Calculated properties

Formula & Symmetry & Case & Theory & Remark & Result \\
\hline
amorphous mixed oxide of indium, gallium and zinc in the atomic proportions 2:3:1 & - & O atom (neighbours Ga at 1.89 Å (which has 5 O), In at 2.12 Å (5 O), In at 2.34 Å (6 O), In at 2.42 Å (4 O); 2.52 Å from the defect) at an O vacancy (charge 0; the missing O was bonded to 2 In, 1 Ga and 1 Zn; nearest metals In at 1.9 Å, Ga at 2.2 Å, Zn at 2.4 Å, In at 2.8 Å and Ga at 3.5 Å) & HSE06 on r2SCAN geometries & such values missed their lab check; a learned potential made the glass; the sign means little, as η is near 1 & quadrupole coupling C_Q of ¹⁷O -2.88 MHz; field-gradient asymmetry η 1 \\
breaking of the Sn-O bond in a cluster model of SnO2, Sn(OH)F2-OSn(OH)3, on reaction with H3PO4 in the aqueous phase & - & 3 further explicit waters, etchant at 1 mol/L, a path on which the metal first binds the new group & LC-ωPBE-D3(BJ)/SMD//B3LYP-D4 & this method missed its lab check; includes the metal's uptake of water; the metal may hold too few waters; forms with a further bridge, which can be much lower, were left out & Gibbs energy of the reactant complex relative to the separated reactants (25 °C) -120.4 kJ/mol; Gibbs energy of the first transition state relative to the separated reactants (Sn-O forms, 25 °C) -105.2 kJ/mol; Gibbs energy of the intermediate relative to the separated reactants (with the bond whole and a new group other than water on the metal, 25 °C) -157.2 kJ/mol; Gibbs energy of the product complex relative to the separated reactants (25 °C) -135.9 kJ/mol \\
the gas-phase reaction MoCp2 + Si(OH)(NH2)3 → MoH(OSi(NH2)3)Cp2 & - & second reactant: a molecular model of a silanol on nitride; surface modeled: silicon nitride & ωB97M-V//ωB97X-D3(BJ) & - & Eckart tunneling factor at the highest transition state (100 °C, singlet path) 3.6; Eckart tunneling factor at the highest transition state (200 °C, singlet path) 2.1; Eckart tunneling factor at the highest transition state (300 °C, singlet path) 1.7; Eckart tunneling factor at the highest transition state (400 °C, singlet path) 1.4 \\
α-Al2O3 & R-3c & interstitial Ta, charge 0, spin 1/2, about C1 symmetry, nucleus: O with 3 Al at 1.81 to 1.93 Å and 1 Ta at 2.18 Å, 2.18 Å from the atom with the most spin & r2SCAN on HSE06 geometries & in a test radical the isotropic part was over 25% off the all-electron value & isotropic ¹⁷O hyperfine coupling a -6.98 MHz; axial ¹⁷O hyperfine coupling b (A∥ = a + 2b) -4.98 MHz \\
polar orthorhombic ZrO2 (space group 29) with cation-site In at 6.25% and compensating O vacancies on 1.56% of the O sublattice & - & (111) film at -2% biaxial strain, one quasi-random Zr30In2O63 cell, uniform polarization reversal through the tetragonal structure & r²SCAN & not checked against measurements & switching barrier 23.2 meV per formula unit; energy of the reversed state relative to the start, with the dopants left in place 6.6 meV per formula unit; spontaneous polarization (half the charge switched along c) 50.4 μC/cm² \\
[Zr(C6H10NO4)(OH)(H2O)2] dissolved in water & - & capped octahedral, singlet, ligand bound by 2 alcohol O, 1 amine N and 1 carboxyl O; ligand, in any protonation state: bicinate & ωB97M-V/SMD//B3LYP-D4 with no outer waters & - & highest Wiberg bond order from Zr to water 0.29 \\
bare rutile TiO2(110) & - & reaction Ti* + GeCl4(g) → [1 Ge in Ti's place]* + TiCl4(g) at a top Ti atom (originally bonded to 5 O), 1.15 nm² cell & HSE06-D3(BJ)//r2SCAN+rVV10 & not checked against measurements; sensitive to the slab's thickness & reaction energy of the conversion 1.23 eV \\
XeF2 on the GaN(0001) surface with 3/4 ML NH2 and 1/4 ML NH3 on the top Ga atoms & - & coverage 0.95 per nm², reacted: split into Xe (unbound) and 2 × F (unbound), 2 Xe-F bonds opened & ωB97M-V//r2SCAN+rVV10 & not checked against measurements; the slab has an unscreened polarization field; other products may be lower & reactive adsorption energy from the gas (negative if exothermic) -3.31 eV \\
the reaction cyclo[CH(O)CHCHCH2CHCH]* + O* → cyclo[CH(O)CHCHCHCHCH]* + OH* on Ir(100) & - & - & harmonic transition-state theory on rev-vdW-DF2 & this method missed its lab check on barriers & log10 of the forward rate constant in s⁻¹ (200 °C, per site at unit coverages) 4.0; log10 of the forward rate constant in s⁻¹ (300 °C, per site at unit coverages) 5.7; log10 of the forward rate constant in s⁻¹ (400 °C, per site at unit coverages) 6.8; log10 of the backward rate constant in s⁻¹ (300 °C, per site at unit coverages) 1.4 \\
amorphous In-Ga oxide (In:Ga = 2:1) & - & O atom (bonded to 2 In and 1 Ga; 3.40 Å from the defect) at an O vacancy holding two H (charge +2; as one H on metal and a hydroxyl; the missing O was bonded to 4 In; nearest metals In at 2.1 Å, In at 2.2 Å, In at 2.5 Å, In at 2.6 Å and Ga at 3.6 Å) & r²SCAN & such values missed their lab check; a learned potential made the glass & quadrupole coupling C_Q of ¹⁷O 5.26 MHz; field-gradient asymmetry η 0.32 \\
Ti5Si3 & P6_3/mcm & interstitial Sb (Sb_i) diffusion & PBEsol on r2SCAN geometries & not checked against measurements & migration barrier (along [001]) 3.03 eV; upper bound on the migration barrier (in all three dimensions) 6.48 eV; solution energy at the highest saddle (against bulk Sb) 3.37 eV; energy of the true interstitial above the lowest form, where it takes a host atom's site 0.96 eV; migration barrier as a true interstitial, never resting on a host atom's site 2.07 eV \\
gas-phase abstraction Cu(P(CH3)3)(acac) + NH2 → Cu(P(CH2)(CH3)2)(acac) + NH3 & - & acac: acetylacetonate & PW6B95-D3(BJ)//ωB97X-D3(BJ) & the same calculation in ωB97M-V missed its lab check on activation energies & activation enthalpy at 298 K (from separated reactants, doublet path) -26.7 kJ/mol \\
amorphous Ga-Zn oxide (Ga:Zn = 5:1) & - & O atom (bonded to 3 Ga at 1.80 to 2.07 Å), defect-free, quenched sample 5 & r2SCAN with semicore states & such values missed their lab check; a learned potential made the glass & quadrupole coupling C_Q of ¹⁷O 4.83 MHz \\
second transition state in the aqueous cleavage of the Ge-Si bond of GeH(SiH3)(OH)-SiH3 (a cluster model of SiGe) by OH⁻ with N(CH3)4⁺ & - & 3 further explicit waters, etchant at 1 mol/L, its parts already together, direct path with no adduct; at this point: H transfer & B3LYP-D4/C-PCM & - & Ge-Si distance (bond to the leaving group) 4.130 Å; magnitude of the imaginary frequency 1130 cm-1 \\
otherwise bare AlN(10-10) surface & - & reaction In(CH3)2* + H* → InCH3* + CH4(g) (elimination from an adsorbed fragment; the group's CH3 leaves with the other site's H) at two bonded surface atoms (Al-H and N-In(CH3)2), 1.23 nm² cell & r2SCAN+rVV10 & other bonds change too; the surface rearranged as it relaxed & zero-point correction to the reaction energy (to the separated products) 0.03 eV \\
ordered Hf0.5Zr0.5O2 & Pc & Al-Ta pair (Al_Zr–Ta_Hf), polar orthorhombic phase, Hf and Zr in alternate (001) planes, charge -1, spin 1/2, about C1 symmetry, nucleus: Al with 5 O at 1.82 to 2.06 Å, part of the defect, 3.86 Å from the atom with the most spin & DD-PBE0 on HSE06 geometries & the isotropic part lacks core polarization & isotropic ²⁷Al hyperfine coupling a 0.04 MHz; axial ²⁷Al hyperfine coupling b (A∥ = a + 2b) 0.31 MHz \\
OH/Si(111) at 1 ML coverage (one OH atop each surface Si) & - & band of the torsion of OH bonded to Si (mixed with the Mo-Cl stretch of Cl bonded to Mo; the lower in wavenumber of 2 such; one mode per cell) at the reacting site after the step O-H* + MoO2Cl2 → O-MoO2Cl* + HCl, 1.2 nm² cell & r2SCAN+rVV10 & an idealized termination; the product may have lower forms & share of the named motion in the band 48 % \\
(CH3)2NNH2* → CH3N(CH2)NH2* + H* on Rh(111) precovered with 3.0 CH2CHCH2/nm² & - & 1.01 nm² cell & RPBE//rev-vdW-DF2 & the barrier may be too high, as the path starts above the reactants' lowest state; the layer rearranges into a higher form than its reference, and a lower one may exist & energy of the transition state less that on the clean surface, both relative to the gas 1.63 eV \\
the reaction RuCp2* → Ru(Cp)* + (Cp)* on Ru(10-15) precovered with 8.9 O per nm² & - & 1.69 nm² cell & harmonic transition-state theory on optB88-vdW//rev-vdW-DF2 & the same calculation in rev-vdW-DF2 missed its lab check on clean surfaces' barriers; the layer has a lower arrangement that the search missed; the layer rearranges into a higher form than its reference, and a lower one may exist; the search may have missed a lower arrangement of the layer; may be too fast, as any rise to the separated fragments isn't counted & log10 of the reaction probability per collision from the gas (300 °C, if the layer doesn't block it) 0.0 \\
diamond(111), with one H on each top C atom, after adsorbing 2.3 H per nm² & - & removal of one surface atom as CH4(g), 0.88 nm² cell & RPBE//r2SCAN+rVV10 & not checked against measurements; a rebuilt layer, which a real surface needn't reach; an upper bound & removal energy (at the easiest site found, with any ligands taken from the surface) 2.30 eV \\
HCOOH* → CHOH* + O* on Mo(110) precovered with 4.5 N(CH3)2/nm² & - & 1.12 nm² cell & harmonic transition-state theory on RPBE//rev-vdW-DF2 & the layer rearranges into a higher form than its reference, and a lower one may exist & log10 of the backward rate constant in s⁻¹ (300 °C, per site at unit coverages) -1.6 \\
interstitial Si in amorphous Ta2N & - & relaxed from the largest voids, mean over sites & RPBE on r2SCAN geometries & not checked against measurements; a learned potential made the glass; the glass settled further at some sites; an estimate, as the glass settled further at some sites & solution energy (against bulk Si) -0.26 eV \\
o-HfO2 & Pca2_1 & F-Mg pair (F_O–Mg_Hf), charge 0, spin 1/2, on the O site with 3 Hf at a mean 2.10 Å, about C1 symmetry, nucleus: F with 2 Hf at 2.10 to 2.22 Å and 1 Mg at 2.33 Å, part of the defect, 3.06 Å from the atom with the most spin & DD-PBE0 on HSE06 geometries & this charge is never the stable one; the electron may be partly the host's own & isotropic ¹⁹F hyperfine coupling a -1.55 MHz; axial ¹⁹F hyperfine coupling b (A∥ = a + 2b) 3.87 MHz; net spin on the atom (in its Voronoi cell) 0.001 electrons \\
fluorinated hexagonal wurtzite (P6_3mc) ZnO(10-10) with 11.9 F/nm² & - & ligand transfer F* + CH3COCl → Cl* + CH3COF, which hands Cl to a top Zn atom (originally bonded to 4 F and 1 O), 1.34 nm² cell & RPBE//r2SCAN+rVV10 & r2SCAN+rVV10 missed its lab check on barriers; a higher saddle may lie on the way; a more strongly bound state lies off this path; the barrier may be largely the molecule's release from another site; the surface is metastable, as it has a lower form & overall barrier (largest rise from any state to a later one, desorption included) 1.16 eV \\
the aqueous cleavage of the Ge-Ge bond of GeH(GeH3)2-GeH3 (a cluster model of germanium) by OH⁻ with N(CH3)4⁺ & - & 3 further explicit waters, etchant at 1 mol/L, its parts already together, direct path with no adduct & ωB97M-V/SMD//B3LYP-D4 & this method missed its lab check; ωB97M-V's barriers for Ge and SiGe are far above those from measured etch rates & gas-phase electronic part of the Gibbs energy barrier at 25 °C 0.2 kJ/mol; continuum solvation part of the Gibbs energy barrier at 25 °C 54.3 kJ/mol; zero-point part of the Gibbs energy barrier at 25 °C -6.2 kJ/mol; thermal enthalpy part of the Gibbs energy barrier at 25 °C 0.7 kJ/mol; entropic (-TΔS) part of the Gibbs energy barrier at 25 °C 54.8 kJ/mol \\
rhombohedral Bi2Se3 & R-3m & interstitial Na & DD-RSH-CAM + a hydrogenic model with r2SCAN's band mass & a lower state may be missing; spin-orbit coupling matters here, and is left out; this method missed its lab check & transition level above valence band (+1/0) 0.75 eV; transition level below conduction band (+1/0) 0.00 eV \\
substitutional P on the W site in freestanding 2H-WSe2 monolayer & - & - & HSE & such values missed their lab check & transition level above valence band (+1/0) 0.17 eV; transition level below conduction band (+1/0) 1.91 eV; transition level relative to the vacuum level (+1/0) -5.31 eV; transition level above valence band (0/-1) 1.04 eV; transition level below conduction band (0/-1) 1.03 eV; transition level relative to the vacuum level (0/-1) -4.43 eV \\
Si2Cl6 adsorbed on Ni/Si-terminated NiSi(111) precovered with 1.9 (Cp) per nm² & - & 1.54 nm² cell & optB88-vdW//rev-vdW-DF2 & the same calculation in rev-vdW-DF2 missed its lab check on clean surfaces & adsorption energy (negative if bound) -0.96 eV \\
V_Se in the near-interface region of amorphous Al2O3 on a WSe2 monolayer & - & 1.5 Å into the monolayer WSe2 from interface 2, at a site bonded to 3 W & HISS & one site in one model; shallow levels aren't counted & stable charge with the Fermi level at the VBM of monolayer WSe2 0.00 e; stable charge with the Fermi level at the CBM of monolayer WSe2 -2 e \\
cubic Dy2O3 & - & Cd-on-Dy substitution, on the 8a site with 6 O neighbours at a mean 2.28 Å, with the pure elements as reservoirs & r2SCAN with HSE06 band edges & the guest's 4f shell is frozen; not checked against measurements & formation energy with Fermi level in mid gap 6.69 eV; most stable charge with Fermi level in mid gap -1 e \\
a-InGaO (In:Ga = 1:2) & - & In atom (with a share of the trapped electrons; neighbours O at 2.09, 2.18, 2.19 and 2.33 Å; nearest metal Ga at 2.96 Å; 1.95 Å from the defect) at an O vacancy (charge 0; the missing O was bonded to 3 In and 1 Ga; nearest metals Ga at 1.8 Å, In at 2.0 Å, In at 2.0 Å, In at 2.8 Å and In at 3.6 Å) & r²SCAN & such values missed their lab check, which had only other elements; a learned potential made the glass & quadrupole coupling C_Q of ¹¹⁵In 196 MHz; field-gradient asymmetry η 0.82 \\
monoclinic ZrO2 & P2_1/c & Nb-Sr pair (Nb_Zr–Sr_Zr), in its lowest form at each charge & DD-r2SCAN & the pair may not be bound; not checked against measurements & relaxation volume (charge -3, Fermi level at the valence band top) 17.8 Å³; relaxation volume (charge -3, Fermi level at the conduction band bottom) 16.9 Å³ \\